{"formula": "freestanding (001)-oriented antipolar Pbca Hf0.5Zr0.5O2 thin film with a thickness of 6 cation layers", "case": "Miller indices referred to a 10.0 × 5.2 × 5.1 Å cell, alternating Hf and Zr planes, 2 O each replaced by 2 F per surface per 53 Å² cell", "xc": "PBEsol on r2SCAN+rVV10 geometries", "remark": "not checked against measurements", "surface energy (mean of both faces, relative to the crystal and free HF and H2O at 0 K) [J/m²]": 0.01, "energy relative to the bulk monoclinic (P21/c) phase and free HF and H2O at 0 K [meV per cation]": 44.3, "energy of the crystal that it was cut from relative to the bulk monoclinic (P21/c) phase [meV per cation]": 41.1, "magnitude of the difference between its faces' vacuum levels [eV]": 0.01}
{"formula": "unsupported 8-cation-layer ZrO2 (100) slab cleaved from the tetragonal P42/nmc phase", "case": "indices based on a 3.6 × 3.6 × 5.2 Å unit cell, 2×1 in-plane supercell, no adsorbates", "xc": "r2SCAN+rVV10", "remark": "not checked against measurements; it may have no barrier to the lower form; only metastable", "surface energy (mean of both faces) [J/m²]": 1.93, "energy relative to the bulk monoclinic (P21/c) phase [meV per cation]": 622.7, "energy above the lowest structure found for this film [meV per cation]": 100, "magnitude of the difference between its faces' vacuum levels [eV]": 1.34}
{"formula": "free-standing (101) slab of nonpolar orthorhombic (Pbcn) HfO2 with 8 cation layers", "case": "hkl in the 4.9 × 5.7 × 5.2 Å cell setting, 2 H2O/41 Å² adsorbed on each face", "xc": "one-shot HSE06 on r2SCAN+rVV10 orbitals and geometries", "remark": "the same calculation in r2SCAN+rVV10 missed its lab check", "surface energy (mean of both faces, relative to the crystal and free H2O at 0 K) [J/m²]": 0.34}
{"formula": "cubic W (901)", "sg": "Im-3m", "case": "non-reconstructed, misoriented from the (100) plane", "expt.": "W (Im-3m): mean surface energy 2.9 J/m²", "xc": "GGA-PBEsol", "remark": "not checked against measurements", "surface energy [J/m²]": 4.32}